{"compound": "Nb2CSb", "space_group": "R-3m", "system": "(11-20) surface, 8.2 Å film", "method": "BLYP", "vacuum work function [eV]": 3.52}
{"compound": "Pd3Te2", "system": "slab cut parallel to the (010) plane, thickness: approx. 11 Å", "method": "DFT-HSE06", "vacuum work function [eV]": 4.74}
{"compound": "ScPt5Zn4(110) surface", "space_group": "P4/mmm", "system": "6.1 Å slab", "method": "r2SCAN+SOC", "vacuum work function [eV]": 4.51}
{"compound": "Pt3Ni7(100) surface", "space_group": "C2/m", "system": "12.8 Å slab", "method": "DFT-r2SCAN", "vacuum work function [eV]": 4.61}
{"compound": "Pt4Sn(001) surface", "space_group": "Imma", "system": "7.3 Å slab", "method": "r2SCAN+SOC", "vacuum work function [eV]": 5.01}
{"compound": "CrAl8(001) surface", "space_group": "I4/mmm", "system": "7.8 Å slab", "method": "DFT (LDA)", "vacuum work function [eV]": 4.51}
{"compound": "FePt4Ni3(100) surface", "space_group": "I4/mmm", "system": "5.7 Å slab", "method": "DFT-r2SCAN", "vacuum work function [eV]": 5.16}
{"compound": "ScBiSb2Se6", "system": "neutral vacant Sb site (3-fold site) in a sheet, 20-atom simulation cell", "method": "mTASK", "remark": "doubtful", "vacuum work function [eV]": 5.85}
{"compound": "PdV2Te6", "space_group": "C2/m", "system": "sheet, 1 layer", "method": "DFT (LDA)", "vacuum work function [eV]": 4.97}
{"compound": "PtCuAl", "system": "slab cut parallel to the (110) plane, thickness: approx. 8 Å", "method": "DFT-PBEsol", "vacuum work function [eV]": 4.66}
{"compound": "Hf4TiZn5", "space_group": "P4/mmm", "system": "(110) surface, 9.1 Å film", "method": "HISS+SOC", "remark": "doubtful: the k-mesh, or the interpolation on it, may be too coarse", "vacuum work function [eV]": 4.41}
{"compound": "WRh2Cu(100) surface", "space_group": "I4/mmm", "system": "9.6 Å slab", "method": "r2SCAN+SOC", "vacuum work function [eV]": 4.87}
{"compound": "BaPdAgZn(11-20) surface", "space_group": "R3m", "system": "6.7 Å slab", "method": "DFT-PBEsol", "vacuum work function [eV]": 3.25}
{"compound": "La4YSe5(110) surface", "space_group": "I4/mmm", "system": "11.9 Å slab", "method": "DFT (LDA)", "vacuum work function [eV]": 2.93}
{"compound": "PdNi2B(001) surface", "space_group": "Cmcm", "system": "10.0 Å slab", "method": "EV93", "vacuum work function [eV]": 3.56}
{"compound": "CoSe", "space_group": "R-3m", "system": "two-dimensional (2D) nanosheet, 1L", "method": "rMS-RPBEl", "vacuum work function [eV]": 4.28}